First-principles data

DFT-PBEsol run on SnMg2GeN4 (#7), +1% isotropic strain within the (001) plane finished: lattice parameter a = 5.383 Å, b = 5.770 Å, lattice parameter c = 8.573 Å, mass per unit volume = 4.735 g/cm³, average nearest-neighbor distance = 1.948 Å, minimum first-shell coordination distance d_min of N = 1.873 Å